Simulation summary

## CdSnAsP (Cc)
r2SCAN+rVV10 results
CBM effective mass: 0.05 m_0